First-principles data

## chalcopyrite magnesium germanium arsenide (110) covered by tetragonal silver gallium selenide (110)
r2SCAN+rVV10 results
remark: not checked against measurements
hole barrier from AgGaSe$_2$ into MgGeAs$_2$: -0.22 eV
electron barrier from MgGeAs$_2$ into AgGaSe$_2$: -0.62 eV

## I-42d CuGaTe2(110) on I4/mmm Li2CN2(101)
r2SCAN+rVV10 with HSE06 band edges results
hole barrier from CuGaTe$_2$ into Li$_2$CN$_2$: 1.23 eV
electron barrier from Li$_2$CN$_2$ into CuGaTe$_2$: -2.49 eV